Calculated properties

compound	symmetry	theory	density of states within about 0.4 eV of the Fermi level [states/eV per atom]
Hf2Nb7C6	P1	r2SCAN	0.304
ordered La4ScSbSe0.5S1.5	C2/m	PBEsol	1.111